First-principles data

At the RPBE//r2SCAN+rVV10 level, the reaction AlMe3 → AlMe2* + Me* (dissociative adsorption) on monolayer MoS2, with one top S in 16 missing (1.40 nm² cell) (remark: not checked against measurements) shows an E_ads before reaction (negative = bound) of 0.30 eV and a reaction energy at the most stable site found, from separated reactants to product of 1.91 eV.

According to harmonic transition-state theory on rev-vdW-DF2, the reaction HCOOH* → HCO* + OH* on Ru(0001) precovered with 2.5 acac per nm² (1.59 nm² cell, acac: acetylacetonate) (remark: this method missed its lab check on clean surfaces' barriers) has a log10(k_1/s⁻¹), forward step, T = 200 °C of 12.1, a log10(k_1/s⁻¹), forward step, T = 300 °C of 12.3 and a log10(k_1/s⁻¹), forward step, T = 400 °C of 12.5.

According to HSE06 on r2SCAN+rVV10 geometries, wurtzite AlN with Mg on 16.7% of the cation sites and Hf on 16.7% of the cation sites ((0001) film at -3% biaxial strain, one quasi-random Al32Mg8Hf8N48 cell, lowest unconstrained path found for polarization reversal in 48 formula units) (remark: not checked against measurements) has a transition-state energy for polarization switching, relative to the initial polar state of 66.2 meV per formula unit.

According to transition-state theory on r2SCAN+rVV10, the reaction Si-O + H2S → Si-SH + H-O of one molecule with one Si-O bond in porous OSG low-k dielectric (SiCOH) with Si:CH3 = 3:2 (represented by Si27C18O45H54) (at one 1.63 Å bond picked for a low transition state, with the attacked Si bonded to 3 O and 1 C, and the leaving O to 2 Si at an angle of 144° to the bond) (remark: not checked against measurements; the glass is a bond-switching model; may be several orders of magnitude too high; rough, as the saddle's unstable mode wasn't resolved; no tunnelling or back reaction) has a log10 of the rate constant in s⁻¹ from the pre-reaction complex at 25 °C of -18.0 and a log10 of the number of reactions per bond per second at 25 °C when equilibrated with the gas at 1 bar of -21.6.

According to PBEsol on r2SCAN+rVV10 geometries, a freestanding anatase (I41/amd) TiO2 (101) slab with 6 cation layers (2×1 cell, bare, doped with 1 La for Ti and 1 interstitial H per 39 Å² cell, dopants in the second cation layer) (remark: not checked against measurements) has a solution energy (taking up hexagonal La2O3 and H2O and giving off rutile TiO2) of 1.218 eV per La and an E_vac offset change vs. undoped film (dopant-side face − far face) of -0.15 eV.

According to HSE06 (partly with r2SCAN force constants) + T-matrix and Boltzmann transport, Fe on C's site in 3C-SiC (F-43m) (charge +3, 3 unpaired electrons, Fe relaxed off the site, like an interstitial beside a vacancy, no free-carrier scattering, 1e20 defects/cm³) (remark: the same calculation in r2SCAN missed its lab check on dopants that give free carriers; leaves out scattering by the defect's spin or reorientation; may not be converged in the phonon mesh; from a small supercell, whose images affect the defect strongly) has a κ_L (300 K, defect mass perturbation only) of 286 W m⁻¹ K⁻¹.

According to HSE06 on r2SCAN geometries, O on S's site at the S core of the 30° Shockley partial in ZnS (F-43m) (Burgers vector 1/6⟨112⟩, line along ⟨110⟩, glide plane (111), core structure: glide set, unreconstructed, one defect per 15.2 Å of line) (remark: the same calculation in r2SCAN missed its lab check in Si) has an E_b to the dislocation (E_b > 0 attractive), E_F − E_VBM = 1.42 eV of 0.71 eV and an E_b to the dislocation (E_b > 0 attractive), E_F − E_VBM = 3.14 eV of 0.71 eV.

According to ωB97M(2) with measured sublimation enthalpies, the reaction Cu(P(CH3)3)Cp(g) + 7/20 H2O(g) → Cu(s) + 19/20 CpH(g) + P(CH3)3(g) + 1/10 CO2(g) + 3/20 CO(g) (remark: the same calculation in ωB97M-V missed its lab check) has a ΔH_r at 298 K of 0.51 eV.

According to HSE06 + one-dimensional multiphonon theory, Mn replacing Al in alpha-Al2O3 (R-3c) (net spin 3 μB at charge +1 and 4 μB at charge 0) (remark: the carrier changes its orbital on the way; depends on where the coupling is taken; such values missed their lab check badly, and real capture can be far faster) has a σ_p (direct multiphonon, 300 K, q = 0) of 2.9e-20 cm², a σ_p (direct multiphonon, 150 K, q = 0) of 2.6e-20 cm², a σ_p (direct multiphonon, 450 K, q = 0) of 4.9e-20 cm², a direct multiphonon rate coefficient for hole capture at T = 300 K into the defect with initial charge q = 0 of 2.3e-13 cm³/s and a local Arrhenius activation energy of the cross-section for capturing a hole at charge 0, near 300 K of 0.02 eV.

At the HSE06 on r2SCAN geometries level, an O atom (bonded to 2 In and 1 Zn; 2.65 Å from the defect) at an O vacancy (charge +2; the missing O was bonded to 1 In, 1 Ga and 1 Zn; nearest metals Zn at 1.8 Å, Ga at 2.0 Å, In at 2.6 Å, In at 3.3 Å and In at 3.4 Å) in non-crystalline In–Ga–Zn oxide with [In]:[Ga]:[Zn] = 3:1:2 (remark: such values missed their lab check; a learned potential made the glass; the structure isn't a minimum in HSE06) shows a ¹⁷O quadrupole coupling constant (C_Q) of 4.98 MHz.

At the r2SCAN+rVV10 level, N,F-codoped polar orthorhombic Hf0.5Zr0.5O2 (Pca2_1) with N on 3.12% and F on 3.12% of the anion sites (stress-free, one quasi-random Hf16Zr16O60N2F2 cell, uniform polarization reversal with the polar and spacer layers swapping roles) (remark: this method missed its lab check; real films switch at far lower fields) shows an intrinsic coercive field from max. dE/dP along the path, forward switching of 14.6 MV/cm and an intrinsic coercive field from the maximum slope of the switching path, backward of 7.6 MV/cm.

According to rev-vdW-DF2, the band of the Hf-Cl stretch of Cl bonded to Hf (mixed with the Hf-O stretch of O bonded to Hf and three Zr; one mode per cell) at the reacting site after the step O-H* + O-HfCl3* → (O)2HfCl2* + HCl (earlier: HfCl4 binds at O-H and loses Cl as HCl) on hydroxylated m-ZrO2(-111) with 4.5 bridging OH/nm² (1.3 nm² cell) (remark: the product may have lower forms) has an average interatomic distance in the bonds that stretch of 2.368 Å.

According to optB86b-vdW, an antiparallel bilayer of GaSe-type AlS in AbbA BaaB stacking (sites lettered from the bottom, anions in capitals) (remark: not checked against measurements) has a calculated energy gap of 1.8 eV.

According to DD-r2SCAN + one-dimensional multiphonon theory with HSE06 coupling, Be on Al's site next to a vacancy of N in wurtzite AlN (P63mc) (net spin 0 μB at charge 0 and 1 μB at charge -1) (remark: from an extrapolated curve; such values missed their lab check badly, and real capture can be far faster) has a σ_n (direct multiphonon, 300 K, q = 0) of 9.4e-16 cm².

According to PBEsol on HSE06 geometries, a complex of C replacing O and Mg replacing Hf in monoclinic HfO2 (charge 0, spin 1, on the O site with 3 Hf at a mean 2.08 Å, about C1 symmetry, nucleus: O with 3 Hf at 2.13 to 2.18 Å and 1 Mg at 2.29 Å, 2.68 Å from the atom with the most spin) (remark: the ground state is unsure) has a ¹⁷O A_iso of -10.4 MHz, an axial component of the ¹⁷O hyperfine tensor, (A∥ − A_iso)/2 of -2.72 MHz, a ¹⁷O quadrupole coupling constant of 0.85 MHz and a spin-up minus spin-down electron count in the atom's Voronoi cell of 0.046 electrons.

According to r2SCAN+rVV10, the reaction Si-H* + InMe2(dmp) → Si-InMe(dmp)* + CH4 (ligand exchange on a hydrogen-ended surface; dmp = 3-dimethylaminopropyl) on Si(100)-(2×1), with one H on each dimer atom (1.18 nm² cell) (remark: its k-points omit Γ, so the gap may be too wide) has an energy of the slab's lowest unoccupied state relative to the vacuum level after reaction and removal of any gas-phase product of -2.67 eV.

According to r²SCAN, Ag at the fcc Rh Σ7 (321)[-111] symmetric tilt GB (substituting on the most open Rh site, one solute atom per 0.81 nm²) (remark: this method missed its lab check) has a solute segregation energy, referenced to a substitutional site in bulk Rh (negative values favour segregation) of -0.22 eV.

At the rev-vdW-DF2 level, the reaction Ir(C2H4)2(Cp)* → Ir(C2H4)(Cp)* + C2H4* on Ir(100) (remark: this method missed its lab check) shows an intrinsic activation energy of the surface step, from the adsorbed reactant of 1.48 eV and an E_TS − E(gas-phase reactant) of -0.12 eV.

At the optB88-vdW//rev-vdW-DF2 level, dissociation of adsorbed CH3CHCH2 into CH3CHCH* and H* on Al-terminated Ni2Al3(10-11) (remark: the same calculation in rev-vdW-DF2 missed its lab check) shows an intrinsic activation energy of the surface step, from the adsorbed reactant of 1.29 eV and an E_TS − E(gas-phase reactant) of -0.35 eV.

At the r²SCAN level, an excess bromine atom in a-TaN (mean over cells, at the highest saddle of the easiest endless path) (remark: a learned potential made the glass) shows a shortest Br–host distance of 2.43 Å and a first-shell coordination number of Br of 7.7.

According to r2SCAN+rVV10, a 2-atom Sn cluster on bare β-Si3N4(0001) (lowest form found, unreacted with the surface) (remark: this method missed its lab check; the surface is metastable, as it has a lower form) has an energy gain per atom on clustering of isolated adatoms (positive if clustering is favourable) of 0.25 eV, an E_detach (one atom to an isolated adatom) of 0.50 eV and a mean adsorption energy per atom relative to free atoms (positive = exothermic) of 4.26 eV.

At the DD-PBE0 on HSE06 geometries level, a complex of a substitutional Al dopant and a substitutional S dopant in Ge (at the measured lattice, charge 0, spin 1/2, about C3v symmetry, nucleus: Ge with 4 Ge at 2.45 to 2.46 Å, 9.78 Å from the atom with the most spin, mean of 3 alike) (remark: the cell is far too small for this state; sensitive to the k-mesh) shows a spin-up minus spin-down electron count in the atom's Voronoi cell of 0.004 electrons.

At the PBE0-D3(BJ)/SMD//B3LYP-D4 level, the aqueous reaction in which water splits the Si-O bond of the Sn-silicate cluster SiF3-OSn(OH)3 (3 further explicit waters, in pure water, associative path) (remark: this method missed its lab check; no saddle was found, so a constrained structure stands in for it; includes the metal's uptake of water; the metal may hold too few waters; forms with a further bridge, which can be much lower, were left out) shows a relative Gibbs energy of TS4 (Si-O bond breaking, 25 °C, separated reactants set to zero) of -10.8 kJ/mol.

At the LAK on r2SCAN geometries level, a Ga atom (neighbours O at 1.83, 1.85 and 1.87 Å; H at 1.61 Å; nearest metal Ga at 3.09 Å; 1.61 Å from the defect) at an O vacancy holding one H (charge 0; as H on metal; the missing O was bonded to 3 Ga; nearest metals Ga at 2.0 Å, Ga at 2.0 Å, Ga at 2.1 Å, Ga at 3.2 Å and Ga at 3.4 Å) in amorphous GaZnO_x (Ga/Zn = 5/1) (remark: not checked against measurements; a learned potential made the glass; it may ionize in a larger cell; the isotropic part lacks core polarization; this form is never the stable one in HSE06) shows an isotropic component of the ⁶⁹Ga hyperfine coupling tensor of 246 MHz, a ⁶⁹Ga hyperfine tensor eigenvalue closest to zero of 236 MHz, a gallium-69 principal hyperfine parameter A of intermediate magnitude of 236 MHz and a largest-magnitude principal value of the ⁶⁹Ga hyperfine tensor of 266 MHz.